Calculated properties

the reaction CH3CH* → CH3* + CH* on Ir(211)
functional: rev-vdW-DF2
r‡(C–C), breaking bond: 1.94 angstrom
imaginary frequency of the transition state (magnitude, rigid slab): 384 cm⁻¹
net atomic Bader charges summed over the adsorbate in the transition state: -0.18 e
ZPE correction to the forward barrier: -0.07 eV

amorphous In-Zn oxide (In:Zn = 1:3), O atom (bonded to 1 In and 3 Zn; 3.82 Å from the defect) at an O vacancy holding one H (charge -1; as H on metal; the missing O was bonded to 1 In and 3 Zn; nearest metals Zn at 2.0 Å, Zn at 2.1 Å, Zn at 2.4 Å, In at 2.5 Å and Zn at 3.1 Å)
functional: HSE06 on r2SCAN geometries
remark: such values missed their lab check; a learned potential made the glass; it may ionize in a larger cell; metals trap two of the electrons, and in HSE06 such forms are almost never as stable as charge +1; includes a lasting rearrangement of the glass
¹⁷O quadrupolar coupling constant C_Q: 1.49 MHz